Computed values

[r²SCAN] Be4P6N12S (I-43m): atomic volume = 10.3 Å^3/atom